DFT results

Ta₂MnFeRu₄ (I4/mmm, No. 139) / HSE06 / volume 14.6 Å³/atom
Li₂BaCaAs₂ (P3̄m1, No. 164), at the lattice parameters of Li₂BaCaP₂ / PBE0 / calculated band gap 1.83 eV
RbNaAuSb (Ama2, No. 40) / PET-OMAD-S (machine-learned potential) / volume 31.3 Å³/atom
Mg₂PbSnTe₄ (P2/m, No. 10) / r2SCAN (remark: without LO-TO splitting) / highest zone-center phonon frequency 193 cm-1